{"formula": "clean (110) surface of molybdenum", "case": "one impact of a neutral 50 eV Ar atom, angle to normal: 55°, impact parameters: 1.26 Å and 1.00 Å (two top-layer Mo atoms), slab temperature: 0 K, depth origin: topmost host atom, positive downward", "xc": "r2SCAN molecular dynamics", "remark": "one trajectory, not a mean", "kinetic energy of the substrate at t = 26 fs [eV]": 0.02, "kinetic energy of the substrate at t = 30.4 fs [eV]": 0.15, "kinetic energy of the substrate at t = 40.1 fs [eV]": 5.91, "kinetic energy of the substrate at t = 45.5 fs [eV]": 9.17, "kinetic energy of the substrate at t = 51.7 fs [eV]": 16.42, "kinetic energy of the substrate at t = 68.1 fs [eV]": 9.42}
{"formula": "hydroxylated rutile SnO₂(110) (4.7 terminal OH nm⁻², 4.7 bridging OH nm⁻²)", "case": "reaction O-H* + O-SnCl3* → (O)2SnCl2* + HCl (later ligand exchange; following O-H* + SnCl4 → O-SnCl3* + HCl; the grafted Sn is bonded to one O and one OH of the surface), 1.29 nm² surface cell", "xc": "rev-vdW-DF2//r2SCAN+rVV10", "remark": "r2SCAN+rVV10 missed its lab check on barriers; sensitive to the slab's thickness", "activation barrier [eV]": 0.88, "reverse activation barrier measured from the adsorbed final state [eV]": 0.20, "overall barrier height, largest energy difference between any state and a later, higher one, counting desorption [eV]": 1.12}
{"formula": "Ga_Hf near the a-HfO₂/a-InGa₃Zn₂O₈ interface", "case": "a-HfO₂ side, 0.8 Å from interface 2, site with 6 O nearest neighbors", "xc": "HSE06", "remark": "one site in one model; this method missed its lab check", "isotropic hyperfine coupling constant A_iso of the 17O nucleus with the most spin density, charge state 0 [MHz]": -55.2}
{"formula": "IrCl(CO)₃ + Si₂Cl₆ → Ir(SiCl₃)(CO)₃ + SiCl₄ (silylation, gas phase)", "xc": "PW6B95-D3(BJ)//ωB97X-D3(BJ)", "remark": "not checked against measurements", "ΔH_r(T = 298 K) [kJ mol⁻¹]": -70.4}
{"formula": "hydroxyl-covered monoclinic HfO₂(001) with a bridging OH density of 7.6 × 10¹⁴ cm⁻²", "case": "C atom (in CH3AlCl; bonded to 3 H and Al) of the adsorbed product of the step O-H* + AlMe2Cl → O-AlMeCl* + CH4, adsorbed at a surface density of 0.95 × 10¹⁴ per cm²", "xc": "r2SCAN+rVV10", "remark": "the product may have lower forms", "shortest C-H bond distance [Å]": 1.09, "largest bonded C–H distance [Å]": 1.10, "length of the C–Al bond [Å]": 1.96, "height relative to the topmost heavy atom of the surface before adsorption [Å]": 2.6}
{"formula": "polar orthorhombic (Pca21) HfO2 with Mg on 6.25% of the cation sites and compensating vacancies on 3.12% of the O sites", "case": "(001) film at -2% biaxial strain, one quasi-random Hf30Mg2O62 cell, uniform polarization reversal with the polar and spacer layers swapping roles", "xc": "PBEsol", "remark": "not checked against measurements", "transition-state energy for polarization switching, relative to the initial polar state [meV per formula unit]": 62.4, "energy of the polarization-reversed state with respect to the starting state, for a fixed dopant arrangement [meV per formula unit]": 48.1, "switched charge density along c divided by two (P_s) [μC cm⁻²]": 49.3}
{"formula": "vanadium nitride (V₂N)", "sg": "P3̄1m", "case": "Rh incorporated on the vanadium sublattice, chemical-potential range limited by precipitation of the pure elements or by vacancies forming spontaneously, without other compounds as competing phases", "xc": "r2SCAN", "remark": "not checked against measurements", "heat of solution of bulk rhodium at the V-rich limit [eV]": 2.33, "heat of solution of bulk rhodium at the N-rich limit [eV]": 0.68}
{"formula": "amorphous In-Ga-O with In:Ga = 1:5", "case": "O atom (bonded to 3 Ga at 1.88 to 1.91 Å), quenched structure 8, no defects", "xc": "r2SCAN with semicore states", "remark": "such values missed their lab check; a learned potential made the glass", "¹⁷O C_Q [MHz]": 5.75}
{"formula": "reaction Ni(tmeda)Cl2(g) → Ni(s) + tmeda(g) + Cl2(g)", "case": "tmeda: tetramethylethylenediamine", "xc": "CCSD(T) with measured sublimation enthalpies", "enthalpy change of the reaction at 298 K [eV]": 3.45}
{"formula": "α-cristobalite SiO₂(101) with a single-silanol density of 4.9 nm⁻²", "case": "reaction Sn-O-H* + Sn(NMe2)4 → Sn-O-Sn(NMe2)3* + HNMe2 (next cycle's ligand exchange; following O-H* + SnCl4 → O-SnCl3* + HCl and then O-SnCl3* + H2O → O-SnCl2(OH)* + HCl and then O-SnCl2(OH)* + H2O → O-SnCl(OH)2* + HCl and then O-SnCl(OH)2* + H2O → O-Sn(OH)3* + HCl; the grafted Sn is bonded to one O and one OH of the surface), 1.63 nm² supercell", "xc": "r2SCAN+rVV10", "remark": "not checked against measurements; the starting surface has a lower form", "adsorption energy E_ads of the reactant (negative = exothermic) [eV]": -2.19, "reaction energy from separated reactants to separated products [eV]": -1.37, "ΔE from infinitely separated reactants to infinitely separated products for the best of the sites tested [eV]": -1.61, "reaction energy from isolated reactants to adsorbed products (before desorption) [eV]": -2.79, "desorption energy of the gas-phase product [eV]": 1.42}
{"formula": "bare CoSi2(111), ending in a Si-Co-Si trilayer", "case": "surface Co atom (bonded to 7 Si, and to I of the adsorbate; 0.5 Å below the adsorbate-free surface's top heavy atom; one of 3 alike) beside reacted SiI4 (split into I2Si (on Co and Si) and 2 × I (on Co and Si)), coverage 0.91 per nm²", "xc": "PBEsol ΔSCF on r2SCAN+rVV10 geometries", "remark": "its lab check passed, but had no case like this; its calibration, in a metal, may not carry over; other products may be lower", "Co 2p3/2 core-level binding energy relative to E_F (calibrated against one experimental peak) [eV]": 778.47}
{"formula": "layered hexagonal (held flat) Al0.75Sc0.25N with As on 8.33% of the anion sites", "case": "stress-free, one quasi-random Al36Sc12N44As4 cell", "xc": "r2SCAN+rVV10", "remark": "not checked against measurements", "cell length a [Å]": 3.450, "cell parameter c [Å]": 4.445}
{"formula": "the reaction AlH(CH3)* → Al(CH3)* + H* on Al/Ru-terminated RuAl(110)", "xc": "RPBE//rev-vdW-DF2", "remark": "this method puts whole depositions too far uphill", "energy change of the surface reaction, each species adsorbed on its own [eV]": 0.11}
{"formula": "gaseous Hf(OMe)4", "case": "name: tetramethoxohafnium", "xc": "G0W0@ωB97X-D3(BJ)//ωB97X-D3(BJ)", "remark": "not checked against measurements", "binding energy of occupied level 7, counted from the highest, with levels of like energy grouped [eV]": 21.7, "binding energy of occupied level 8, counted from the highest, with levels of like energy grouped [eV]": 29.9}
{"formula": "P on W's site in amorphous W4N", "case": "mean over sites", "xc": "r2SCAN", "remark": "not checked against measurements; a learned potential made the glass; sites were chosen for an easy hop of the host's atom", "solute–vacancy binding energy for an adjacent W vacancy (positive = attraction) [eV]": 0.34, "migration barrier into a neighboring W vacancy [eV]": 0.53, "vacancy-hop activation energy relative to W self-diffusion (migration barrier difference minus binding energy) [eV]": -0.68}
{"formula": "W diffusion along the coincidence interface of Mo(001) with TiN(001)", "case": "matched at 8:9 surface cells, rotated by 45°, TiN strained by -0.7% and -0.7%", "xc": "PBEsol", "remark": "the same calculation in r2SCAN missed its lab check; an idealized interface", "E(substitutional W) − E(most stable W state there) [eV]": 0.00, "energy of the W–vacancy pair on the Mo lattice sites above the W ground-state configuration there [eV]": 0.47, "E(W interstitial or interstitialcy) − E(most stable W state there) [eV]": 1.61}
{"formula": "adsorbed layer of Ni atoms on Al-terminated NiAl(100)", "case": "surface cell area 1.0 nm²", "xc": "RPBE//rev-vdW-DF2", "remark": "not checked against measurements", "E_f per adsorbate at 1.0 nm⁻² (average, referenced to bulk Ni) [eV]": -0.38, "E_f per adsorbate at 10.0 nm⁻² (average, referenced to bulk Ni) [eV]": -0.41, "E_f per adsorbate at 12.1 nm⁻² (average, referenced to bulk Ni) [eV]": -0.40, "E_f per adsorbate at 23.1 nm⁻² (average, referenced to bulk Ni) [eV]": -0.09}
{"formula": "3C-SiC(001) (2×1), H-covered apart from the site", "case": "reaction SiH2Cl2(g) → SiH2Cl* + Cl* (dissociative adsorption) at the two atoms of one dimer (bare Si and bare Si), 1.52 nm² surface cell", "xc": "r2SCAN+rVV10", "remark": "not checked against measurements", "E_ads before reaction (negative = bound) [eV]": -0.53, "energy of the product relative to the separated reactants [eV]": -2.97}
{"formula": "MoP", "sg": "P-6m2", "case": "free-standing 1.66 nm diameter [10-10] nanowire, 84 atoms per repeat, as Mo42P42", "xc": "PBEsol on rescaled r2SCAN geometries", "remark": "functionals differ widely on its moments", "density of states at the Fermi level [states/(eV atom)]": 0.809}
{"formula": "gas-phase protolysis Ti(CH₃CH(CH₃)O)4 + HCOOH → Ti(CH₃CH(CH₃)O)3(HCOO) + CH₃CH(CH₃)OH", "xc": "PBE0-D3(BJ)//ωB97X-D3(BJ)", "remark": "the same calculation in ωB97M-V missed its lab check on activation energies; the saddle lies below the separated products", "ΔH‡ (298 K, singlet path, vs. separated reactants) [kJ mol⁻¹]": -68.7}
{"formula": "amorphous Si3N4 with 4.3 NH2 and 4.3 NH per nm²", "case": "etch step (*N)2(*NH)Si(NH2) + HF(g) + NH3(g) → (*N)2(*NH)SiF + NH3(g) + NH3(g) (HF replacing NH2, with NH3 as the proton's relay), at the Si that starts bonded to N at 1.71, N at 1.71, N at 1.81 and N at 1.85 Å, whose 1.71 Å bond breaks, 1.16 nm² cell", "xc": "r2SCAN+rVV10", "remark": "its edge-sharing tetrahedra may be unusually reactive; one patch of a glass that a learned potential made; one site of one small amorphous model; the surface is metastable, as it has a lower form", "vibrational zero-point energy of the separated products relative to that of the separated reactants [eV]": 0.02}
{"formula": "amorphous mixed oxide of indium, gallium and zinc in the atomic proportions 2:3:1", "case": "O atom (bonded to 4 In; 3.68 Å from the defect) at interstitial H (charge -1; as a hydroxyl; nearest metals In at 2.3 Å, Ga at 2.5 Å, Ga at 2.6 Å, Ga at 2.7 Å and Zn at 3.0 Å)", "xc": "r2SCAN", "remark": "such values missed their lab check; a learned potential made the glass; metals trap two of the electrons, and in HSE06 such forms are almost never as stable as charge +1; includes a lasting rearrangement of the glass", "¹⁷O C_Q [MHz]": -1.85, "asymmetry parameter η of the electric field gradient tensor": 0.66}
{"formula": "(Si, Ce) co-doped monoclinic HfO₂ (P21/c) with 3.12% Si and 3.12% Ce on the cation sites", "case": "stress-free, Hf₃₀SiCeO₆₄ SQS supercell, one configuration", "xc": "r2SCAN+rVV10", "effective CN of Si": 4.9, "average bond length of Si [Å]": 1.788, "effective CN of Hf": 6.6, "average bond length of Hf [Å]": 2.121, "effective CN of Ce": 6.5, "average bond length of Ce [Å]": 2.238}
{"formula": "reaction Cu(P(CH3)3)(acac)* → Cu(acac)* + P(CH3)3* on Al-terminated θ-CuAl2(001) precovered with 5.5 C2H5 per nm²", "case": "1.83 nm² cell, acac: acetylacetonate", "xc": "optB88-vdW//rev-vdW-DF2", "remark": "the same calculation in rev-vdW-DF2 missed its lab check on clean surfaces' barriers; the surface itself rearranges; an adsorbed state may be short-lived; it may split as it lands; the layer rearranges into a higher form than its reference, and a lower one may exist; a lower path, on which other bonds change too, may exist", "E_a from the adsorbed reactant [eV]": 0.68}
{"formula": "Y_i in Si-rich a-SiN:H with 13 at.% H", "case": "charge q = +1, E_F − E_VBM = E_g/2, mean of the per-cell minimum-energy sites", "xc": "HSE06 on r2SCAN geometries", "remark": "not checked against measurements; the glass is a bond-switching model", "solution energy relative to an isolated Y atom [eV]": -5.14}
{"formula": "Si", "case": "substitutional N impurity paired with interstitial Ni, total spin moment of 0 μB in the +1 charge state and 1 μB in the 0 charge state, with a metastable structure in the 0 charge state", "xc": "DD-r2SCAN", "ΔQ in the one-dimensional configuration coordinate diagram (+1/0) [amu^½ Å]": 2.91, "maximum atomic displacement between charge states +1 and 0 [Å]": 0.29}
{"formula": "aqueous-phase deprotonation step [Ge(C₂O₄)₂(H₂O)₂] → [Ge(C₂O₄)₂(OH)(H₂O)]⁻ + H⁺", "case": "ligand, in any protonation state: oxalate", "xc": "PBE0-D3(BJ)/SMD//B3LYP-D4 with no outer waters and a literature proton hydration energy", "remark": "the same calculation in ωB97M-V/SMD missed its lab check; the method's mean absolute error on like measurements is 4.1 log units", "pKa (25 °C)": -7.7}
{"formula": "Al₂O₃/Al₀.₂₅Ga₀.₇₅N(0001) interface", "case": "N dangling bond (backed by three Al) (charge -1; 1.3 Å into the Al0.25Ga0.75N from the interface at the N face (000-1) of Al0.25Ga0.75N; nearest its centre are N at 0.0 Å, Al at 1.8 Å and Al at 1.8 Å) in a stack", "xc": "PBEsol on HSE06 geometries", "remark": "atoms' shifts narrowly missed their lab check; one small model of the interface; the glass has partly ordered", "initial-state contribution to the defect-induced N 1s binding-energy shift ΔE_B, averaged over 4 atoms 3.2 Å from the defect center (algebraically lower of 2 distinct shifts at that distance) [eV]": -0.37, "initial-state contribution to the defect-induced N 1s binding-energy shift ΔE_B of an individual atom 3.2 Å from the defect center (algebraically higher of 2 distinct shifts at that distance) [eV]": -0.30, "defect-induced initial-state ΔE_B(O 1s) for one atom at a distance of 3.3 Å from the defect center [eV]": -0.46, "defect-induced initial-state ΔE_B(O 1s) for one atom at a distance of 3.5 Å from the defect center [eV]": -0.40, "defect-induced initial-state ΔE_B(Ga 2p) for one atom at a distance of 3.6 Å from the defect center [eV]": -0.30}
{"formula": "ordered Hf₀.₅Zr₀.₅O₂", "sg": "Pc", "case": "Al incorporated on the Hf sublattice paired with W incorporated on the Hf sublattice, polar orthorhombic phase, Hf and Zr in alternate (001) planes, charge -2, spin 3/2, about C1 symmetry, nucleus: Zr with 7 O at 2.05 to 2.29 Å, 3.42 Å from the atom with the most spin", "xc": "r2SCAN on HSE06 geometries", "remark": "hardly checked against measurements for such a metal; the isotropic part is numerically unsure by about 3 MHz; the isotropic part lacks core polarization; in a test radical the isotropic part was over 25% off the all-electron value", "a_iso(⁹¹Zr) [MHz]": -3.21}
{"formula": "amorphous In-Ga-Zn oxide (In:Ga:Zn = 1:2:1)", "case": "In atom (neighbours O at 2.10, 2.15, 2.15, 2.18, 2.20 and 2.27 Å; nearest metal In at 3.17 Å; 4.59 Å from the defect) at an O vacancy holding one H (charge 0; as H on metal; the missing O was bonded to 1 In, 2 Ga and 1 Zn; nearest metals Ga at 1.8 Å, In at 1.9 Å, Zn at 2.6 Å, Ga at 2.6 Å and In at 3.6 Å)", "xc": "HSE06 on r2SCAN geometries", "remark": "not checked against measurements; a learned potential made the glass; this method's Ga and In couplings were 30 to 70% too small in two measured radicals; the isotropic part lacks core polarization; this form is never the stable one in HSE06", "isotropic ¹¹⁵In HFCC [MHz]": 80.2, "principal value of A(¹¹⁵In) with the smallest magnitude [MHz]": 77.0, "second-strongest principal hyperfine coupling to the indium-115 nucleus [MHz]": 77.4, "¹¹⁵In hyperfine coupling tensor principal component (largest in magnitude) [MHz]": 86.2}
{"formula": "adsorbed HI on the Mo–Si-terminated t-MoSi₂(110) surface (t = tetragonal)", "xc": "optB88-vdW//rev-vdW-DF2", "remark": "the same calculation in rev-vdW-DF2 missed its lab check on binding energies", "harmonic Gibbs free energy of adsorption at 10 Pa and 200 °C [eV]": 0.27, "harmonic Gibbs free energy of adsorption at 10 Pa and 300 °C [eV]": 0.49, "harmonic Gibbs free energy of adsorption at 10 Pa and 400 °C [eV]": 0.70}
{"formula": "free-standing Hf₀.₅Zr₀.₅O₂ slab (parent phase: polar orthorhombic Pca21, orientation: (001), cation layers: 6)", "case": "polar along c, Hf and Zr alternating plane by plane, 1×2 supercell, 2 OH⁻ added to the positive end and 2 H⁺ added to the negative end of the polarization, 2 Dy replacing Hf and 1 missing O per 53 Å² cell, dopants placed in the middle layers", "xc": "r2SCAN+rVV10", "remark": "not checked against measurements; includes the doped film's leaving its phase; includes a move of the O vacancy to the surface; sensitive to the arrangement of H; the k-mesh can miss a band edge; 4f levels left out", "ionization potential of the positively poled surface [eV]": 5.27, "ionisation energy at the polarisation's negative face [eV]": 7.20, "electron affinity E_vac − E_C on the side with positive bound polarization charge [eV]": 2.62, "depth of the conduction band minimum below the vacuum level of the negative polar face [eV]": 4.55, "calculated band-gap energy (counting any surface states) [eV]": 2.6}